Calculated properties

We ran r2SCAN meta-GGA on the (211) surface of Zr$_{3}$Ni$_{3}$N (No. 227) (spin polarization neglected) and found that its surface energy σ is 2.13 J/m2. When the (012) surface of Ba$_{4}$Zn$_{3}$Al (No. 25) is calculated with r2SCAN meta-GGA, the surface energy σ is 0.54 J/m2.